| compound | system | functional | remark | result |
|---|---|---|---|---|
| Al(CH3CH(CH2)CH3)3 on the Al/Ni-terminated NiAl(110) surface | - | optB88-vdW//rev-vdW-DF2 | the same calculation in rev-vdW-DF2 missed its lab check on binding energies; some starts fell apart, so it may be short-lived | harmonic free energy of adsorption at 10 Pa (200 °C) 0.08 eV; harmonic free energy of adsorption at 10 Pa (300 °C) 0.37 eV; harmonic free energy of adsorption at 10 Pa (400 °C) 0.67 eV |
| AlN | Ge–vacancy defect pair (Ge_{Al}–V_{N}), charge 0, atom: Ge with 3 N at 1.97 Å, part of the defect | PBEsol ΔSCF on r2SCAN geometries | such values missed their lab check | core-level Ge 2p binding-energy shift (relative to Ge on Al's site at charge +1) -1.94 eV |
| Si(100)-(2×1), with one OH and one H on each dimer, and every OH on the same side of the row | reaction O-H* + SiMe3(NMe2) → O-SiMe3* + HNMe2 (SiMe3(NMe2) = (dimethylamino)trimethylsilane), 1.18 nm² cell | HSE06-D3(BJ)//r2SCAN+rVV10 | not checked against measurements | reaction energy (from the separated reactants to the adsorbed products) -1.37 eV; reaction energy (from the separated reactants to the separated products) -1.03 eV; desorption energy of the gaseous product 0.34 eV |
| N out-diffusion at the Pt(111) surface | 2.1 at./nm² of N, subsurface-to-surface migration between the most stable sites, starting depth up to 2.15 Å | RPBE on rescaled rev-vdW-DF2 geometries | - | overall barrier (without zero-point energy) 0.14 eV |
| gaseous SiF2(StBu) | name: (tert-butanethiolato)difluorosilicon | ωB97M-V//ωB97X-D3(BJ) | not checked against measurements | adiabatic ionization energy 7.05 eV |
| amorphous InGaZnO4 of low density (5.53 g/cm³) | O atom (bonded to 2 In and 2 Zn at 1.98 to 2.19 Å), defect-free, quenched sample 1 | r²SCAN | such values missed their lab check; a learned potential made the glass | quadrupole coupling C_Q of ¹⁷O -3.99 MHz; field-gradient asymmetry η 0.29 |
| electron-induced dipolar dissociation of gaseous RuCl(CO)4 into Cl⁻ and Ru(CO)4⁺ | - | r2SCAN-D4//ωB97X-D3(BJ) | not checked against measurements | thermochemical threshold energy at 0 K 7.03 eV |
| amorphous gallium-zinc oxide (2:1 Ga:Zn) | metal with a share of the trapped electrons at an O vacancy (charge 0) | HSE06 ΔSCF on r2SCAN geometries | not checked against measurements; a learned potential made the glass; some sites include a lasting rearrangement of the glass | core-level Ga 2p binding-energy shift (relative to its element's mean in the defect-free film, mean over 11 sites where that is Ga) -0.65 eV; core-level Ga 2p binding-energy shift (relative to its element's mean in the defect-free film, lowest of 11 sites where that is Ga) -1.46 eV; core-level Ga 2p binding-energy shift (relative to its element's mean in the defect-free film, highest of 11 sites where that is Ga) -0.20 eV; scatter (1σ) of the core-level Ga 2p binding-energy shift (over 11 sites where that is Ga) 0.45 eV; core-level Ga 2p binding-energy shift (relative to its element's mean in the defect-free film, mean over the 8 sites where it's bonded to 3 O) -0.51 eV; core-level Ga 2p binding-energy shift (relative to its element's mean in the defect-free film, mean over the 3 sites where it's bonded to 4 O) -1.01 eV |
| polar Pca2₁ ZrO2 with cation-site fractions of 3.12% Ca and 6.25% Nb | unstressed, disorder represented by a single Zr29Nb2CaO64 quasirandom cell | r²SCAN | - | mean static permittivity (at fixed strain) 26.9; static permittivity along the long axis a (at fixed strain) 22.6; static permittivity along b (at fixed strain) 29.5; static permittivity along the polar axis c (at fixed strain) 28.5 |
| COOH* dissociation to CO2* + H* at the (111) surface of copper | - | harmonic transition-state theory on optB88-vdW//rev-vdW-DF2 | the same calculation in rev-vdW-DF2 missed its lab check on barriers | log10 of the forward rate constant in s⁻¹ (200 °C) 2.0; log10 of the forward rate constant in s⁻¹ (300 °C) 4.0; log10 of the forward rate constant in s⁻¹ (400 °C) 5.5; log10 of the backward rate constant in s⁻¹ (300 °C, per site at unit coverages) -3.3 |
| interstitial Al in a-SiOₓ with stoichiometry parameter x = 1.5 | averaged over cells with only the lowest-energy site of each counted | HSE06 on r2SCAN geometries | not checked against measurements; the glass is a bond-switching model | transition level above valence band (+3/+1) 0.07 eV; transition level above valence band (+1/0) 1.85 eV |
| appearance of Cl⁺ from gaseous SiOCl under electron impact (co-products: SiO + 2 e⁻) | - | r2SCAN-D4//ωB97X-D3(BJ) | not checked against measurements | thermochemical threshold energy at 0 K 15.26 eV |